Calculated properties

* low-density a-InGaZnO₄ model with ρ = 5.53 g·cm⁻³, In atom (neighbours O at 2.04, 2.05, 2.06, 2.15 and 2.62 Å; nearest metal In at 3.15 Å; 2.63 Å from the defect) at interstitial H (charge +1; as a hydroxyl; nearest metals Zn at 2.3 Å, Ga at 2.5 Å, In at 2.6 Å, Zn at 2.8 Å and In at 2.9 Å): HSE06 on r²SCAN geometries (remark: such values missed their lab check, which had only other elements; a learned potential made the glass; the sign means little, as η is near 1) C_Q(¹¹⁵In) 280 MHz, asymmetry parameter of the nuclear quadrupole interaction 0.90